First-principles data

The band of the Si-H stretch of SiH bonded to three Rh (one mode per cell) at the reacting site after the step SiH2Cl* → SiH2* + Cl* (earlier: SiH2Cl2 dissociates at its bond to Cl) on clean Rh(111) surface (1.0 nm² cell) was studied in r²SCAN+rVV10 (remark: not checked against measurements; the product may have lower forms), where its infrared intensity (per cell, field normal to the surface) equals 31 km/mol. Within LDA on r²SCAN+rVV10 geometries, a vacuum-separated HfO2 (100) slab containing 8 cation planes and constructed from the tetragonal structure (space group P42/nmc) (indexed on a 3.6 × 3.6 × 5.2 Å cell, with 1 × (O replaced by NH) on each face per 37 Å² cell) (remark: not checked against measurements; it may have no barrier to the lower form; only metastable) is found to have a surface energy (mean of both faces, relative to the crystal and free NH3 and H2O at 0 K) of 2.19 J/m2.